First-principles data

| crystal | case | functional | remark | core-level C 1s binding-energy shift (relative to C bonded to 3 H and C in gaseous acetone) [eV] |
|---|---|---|---|---|
| amorphous SiO2 surface with F at an areal density of 4.1 atoms/nm² | C atom (in C3H6O; bonded to 3 H and C; C-C 1.51 Å) of reacted acetone (inserted into a surface Si-O bond), surface coverage 0.69 nm⁻² | HSE06 ΔSCF on r2SCAN+rVV10 geometries | not checked against measurements; one small patch, and a learned potential made the glass; the surface is metastable, as it has a lower form; other products may be lower | -0.68 |